DFT results

Hf2Ge in I4/mcm, (100) surface, ending in Hf over Ge / DFT (r2SCAN) / surface energy: 2.58 J/m²
Rh2As in Fm-3m, (110) surface, ending in Rh2As over Rh2As / DFT (r2SCAN) / surface energy: 1.64 J/m²
triclinic SbOF<sub>3</sub>(010) surface in P-1, 2 F termination above Sb / r²SCAN+rVV10 / surface energy: 0.27 J/m²
trigonal BaCa<sub>2</sub>Te<sub>3</sub>(10-12) surface in P-3m1, Te termination above BaCa<sub>2</sub>Te / r²SCAN+rVV10 / surface energy: 0.42 J/m²
orthorhombic BaPtAs<sub>2</sub>(001) surface in Cmcm, BaPtAs<sub>2</sub> termination above BaPtAs<sub>2</sub> / DFT (r2SCAN) / surface energy: 0.63 J/m²
Rb2HgSnTe4 in I-42m, (101) surface, ending in half a plane of RbSn over Te / r²SCAN+rVV10 / surface energy: 0.47 J/m²
monoclinic SrV(PO<sub>4</sub>)<sub>2</sub>(11-1) surface in C2/m, O termination above half a layer of Sr and PO / r²SCAN+U / surface energy: 0.90 J/m²
SmMnSi in P4/nmm, (001) surface, ending in Sm over Si / DFT (r2SCAN) / surface energy: 0.92 J/m²
CuMnSbO6 in P42nm, (110) surface, ending in 3 O over Cu2Mn2Sb2O6 / r²SCAN+U / surface energy: 1.16 J/m²
trigonal BaCaFe<sub>4</sub>O<sub>8</sub>(0001) surface in P-31m, half a layer of Ca termination above 3 O / r²SCAN+U / surface energy: 0.99 J/m²
monoclinic CrO<sub>2</sub>F<sub>2</sub> (chromium difluoride dioxide) in P2<sub>1</sub>/c, (001)-oriented surface, F termination above O / r²SCAN+rVV10 / surface energy: 0.16 J/m²
rhombohedral YScN<sub>2</sub>(10-14) surface in R-3m, YScN<sub>2</sub> termination above YScN<sub>2</sub> / DFT (r2SCAN) / surface energy: 1.16 J/m²
triclinic C<sub>4</sub>H<sub>8</sub>Li<sub>2</sub>O<sub>8</sub>(1-11) surface in P-1, H (out of C<sub>2</sub>H<sub>3</sub>) termination above HO, HO, O, C<sub>2</sub>H<sub>2</sub> (out of C<sub>2</sub>H<sub>3</sub>) and H / r²SCAN+rVV10 / surface energy: 0.34 J/m²
luzonite-type In3GaAs4 in P-43m, (210) surface, ending in half a plane of InGa over As / r²SCAN+rVV10 / surface energy: 1.01 J/m²
monoclinic La<sub>2</sub>O(CN<sub>2</sub>)<sub>2</sub>(110) surface in C2/c, N termination above C / DFT (r2SCAN) / surface energy: 0.78 J/m²
La5Si4 in P41212, (100) surface, ending in Si over LaSi / DFT (r2SCAN) / surface energy: 0.99 J/m²
orthorhombic La<sub>5</sub>RuTe<sub>2</sub>(100) surface in Pbam, La termination above La and Te / r²SCAN+rVV10 / surface energy: 0.79 J/m²
trigonal ScTiSbO<sub>6</sub>(11-20) surface in P-31c, 2 O termination above O / DFT (r2SCAN) / surface energy: 1.29 J/m²
rhombohedral RbTbS<sub>2</sub>(10-11) surface in R-3m, half a layer of Rb termination above S / r²SCAN+rVV10 / surface energy: 0.70 J/m²
MgP4 in P21/c, (010) surface, ending in P over P / DFT (r2SCAN) / surface energy: 0.89 J/m²
rhombohedral MnNi<sub>4</sub>Ga<sub>3</sub>(01-18) surface in R-3m, MnNi<sub>4</sub>Ga<sub>3</sub> termination above MnNi<sub>4</sub>Ga<sub>3</sub> / DFT (r2SCAN) / surface energy: 1.42 J/m²
tetragonal MgRh<sub>3</sub>Al<sub>2</sub>(101) surface in P4/mmm, RhAl termination above MgRh / DFT (r2SCAN) / surface energy: 2.41 J/m²
monoclinic Y<sub>2</sub>Ti<sub>3</sub>Si<sub>4</sub>(100) surface in P2<sub>1</sub>/c, Si termination above Y / DFT (r2SCAN) / surface energy: 1.50 J/m²
CaZnO2 in Pna21, (100) surface, ending in CaO over Zn / DFT (r2SCAN) / surface energy: 0.91 J/m²